Calculated properties

compound & symmetry & method & electronic density of states near the Fermi level (within about 0.4 eV) [states/eV per atom] \\
\hline
tetragonal PtMo$_{2}$Nb & No. 131 & PBEsol & 1.106 \\
rhombohedral Zr$_{2}$Hf$_{3}$C$_{4}$N & No. 166 & MGGAC & 0.151 \\